- KZnSbS3 (P21/m): r2SCAN+rVV10 effective mass of electrons along the crystallographic b axis 0.29 m_0, electron effective mass at 6° from [101] 2.3 m_0, electron effective mass at 4° from [10−1] 12 m_0
- Sr2AuN (R3m): r2SCAN electron mass m* in the basal (ab) plane 0.20 m_0, electron effective mass along the c axis 0.77 m_0
- RuK2Te3O12 (R-3m, rhombohedral): r2SCAN electron mass m* in the basal (ab) plane 3.5 m_0, electron effective mass along the c axis 48 m_0
- Rb2USe3S (Immm): r2SCAN+rVV10 effective electron mass in the a direction 1.6 m_0, effective mass of electrons along the crystallographic b axis 1.7 m_0
- yttrium silver sulfide (YAg5S4) (Immm, orthorhombic): r2SCAN electron effective mass along the c axis 0.16 m_0, effective electron mass in the a direction 0.18 m_0, effective mass of electrons along the crystallographic b axis 0.27 m_0
- Rb3K3HgF8 (R-3m): r2SCAN electron mass m* in the basal (ab) plane 0.94 m_0, electron effective mass along the c axis 0.92 m_0
- strontium bismuth osmium oxide (Sr2BiOsO6) (C2/m, monoclinic): r2SCAN effective mass of electrons along the crystallographic b axis 0.69 m_0, electron effective mass m* parallel to the reciprocal axis a* 0.72 m_0, electron effective mass along the c axis 0.83 m_0
- MgKBr2Cl (P21/m, monoclinic): r2SCAN+rVV10 effective mass of electrons along the crystallographic b axis 0.31 m_0, electron effective mass at 8° from the c axis 0.38 m_0, mn* at 8° to the bc-plane normal 0.41 m_0